[r2SCAN+U] Ge2VO6 [P21/c, #14]: m_h* (∥ c) = 4.6 m₀, m_h* along b = 10 m₀